First-principles data

W(110) (bare) against a-Si3N4 terminated by NH2 at 4.3 per nm² and NH at 4.3 per nm², initial uptake of HfCl4 after the inhibitor trimethoxy(phenyl)silane (100 Pa; a full layer wherever it stays), precursor partial pressure 10 Pa / transition-state theory on r2SCAN+rVV10 (no better than guessing on published processes) (remark: this method missed its lab check on sticking probabilities; first steps on ideal surfaces, not a film's selectivity; one patch of a glass that a learned potential made; the slab has a lower form; this approach missed its lab check on selectivity; uptake on Si3N4 may be too high; uptake on W(110) may be too high) / log10 of the ratio of the uptake rate on W(110) to that on Si3N4 at 150 °C 0.0 / log10 of the ratio of the uptake rate on W(110) to that on Si3N4 at 250 °C 0.0 / log10 of the ratio of the uptake rate on W(110) to that on Si3N4 at 350 °C 0.0